Computed values

1. Ba₂MnPd₂ (No. 164): r²SCAN+rVV10 ΔE_f -0.41 eV/atom